Simulation summary

strontium lanthanum aluminate [I4mm, tetragonal] by TASK -> mean electron mass 0.74 electron masses
C10H5ClO3 [P-1, triclinic], under an applied pressure of 2 GPa by rVV10 -> calculated smallest direct gap 2.153 eV
PbCaTe2 [P4/mmm, tetragonal] by GGA-PBEsol -> lattice constant a 4.516 Å, lattice constant c 6.377 Å, density 6.418 g/cm³, mean distance to the nearest neighbour 3.188 Å
SrBi2O4 [C2/m], at 3 GPa by r2SCAN+D3(BJ) (remark: doubtful) -> hole mass (harmonic mean over directions) 1.436 m_e
arsenic trioxide [P-421c, tetragonal] by r²SCAN -> hole mass (harmonic mean over directions) 2.026 m_e, shear modulus (Hill average) 11.10 GPa, Young's modulus (Hill average) 26.46 GPa, elastic constant C11 16.79 GPa, elastic constant C12 4.10 GPa [measured: As2O3 (amorphous): shear modulus = 4.5 GPa, Young's modulus = 11.9 GPa]
PtZrHfTe6 [Cm, monoclinic] by r2SCAN+rVV10 -> energy of formation -0.8 eV per atom
Ta3Cr5 [Cmmm], -1.5% uniaxial strain along [010] by GGA-PBEsol -> volume 14 Å³ per atom
Co2RuMgC [P4/mmm, tetragonal] by optPBE-vdW -> density of states within about 0.2 eV of the Fermi level 0.983 states/eV per atom, spin polarisation near the Fermi level -2.60 %, largest spin moment on one atom 0.330 μB
GaZr3C [Pm-3m, cubic] by r²SCAN -> bulk modulus 143 GPa
MgCa4SrO6 [C2/m, monoclinic] by HSE06 -> calculated smallest direct gap 5.737 eV, median energy of the optical transitions 11.18 eV
SnCdZn5O8 [Immm, orthorhombic] by r²SCAN -> energy of formation -1.5 eV per atom
SrGe2I6 [C2/m, monoclinic], +2% (001) biaxial strain by r²SCAN (remark: doubtful) -> hole mass (harmonic mean over directions) 0.901 m_e
ZrTeFI [R3m], on the lattice of ZrTeHI by rVV10 -> elastic constant C33 66.21 GPa, elastic constant C44 10.51 GPa, Poisson's ratio (Hill average) 0.344
C12H14Cl2N2O8 [P-1, triclinic], under an applied pressure of 3 GPa by HISS -> calculated smallest direct gap 5.203 eV
FeTeSe [P2/m, monoclinic] by r²SCAN -> energy of formation -0.1 eV per atom
Rh4ZrMg2Ge [P4/mmm, tetragonal] by GGA-PBEsol -> volume 15 Å³ per atom
PdPtNi2Si4 [P1], P1 order with 67% unlike pairs by GGA-PBEsol -> density of states within about 0.4 eV of the Fermi level 0.304 states/eV per atom, energy relative to the Pm order -1.582 meV/atom
TiVSi4 [F222, orthorhombic], +3% (001) biaxial strain by GGA-PBEsol -> volume 14 Å³ per atom
Ag3CuBa2O4 [C2/m, monoclinic], -1.2% (001) biaxial strain by CHGNet 0.3.0 (machine-learned potential) -> volume 19 Å³ per atom
Cs2Rb2TeSe [Imma] by GGA-PBEsol -> volume 49 Å³ per atom
WNbV10 [P2/m, monoclinic] by HSE06 (remark: doubtful: it includes the strain energy of another functional's geometry) -> energy relative to the C2/m order -3.364 meV/atom
Li5AsO5 [C2/m, monoclinic] by LDA (remark: doubtful) -> hole mass (harmonic mean over directions) 1.520 m_e
Cu5Ge [C2/m, monoclinic] by r²SCAN -> density of states within about 0.2 eV of the Fermi level 0.281 states/eV per atom
CAl4Cl6O [R3m, rhombohedral] by HSE06+D3 -> calculated smallest direct gap 3.427 eV